Calculated properties

| Crystal | Case | Method | Remark | Φp (P pointing toward the interface) [eV] |
|---|---|---|---|---|
| (001)-oriented polar orthorhombic HfO2 (space group Pca2_1) between short-circuited nitrogen-terminated ZrN(111) electrodes | 8 cation planes thick, rock-salt ZrN strained to fit the film, abrupt single-domain model, polarization counted from cubic fluorite | PBEsol on r2SCAN+rVV10 geometries | the same calculation in HSE06 missed its lab check; the electrode is strained by up to 6.9%; an electrode reconstructed | 0.79 |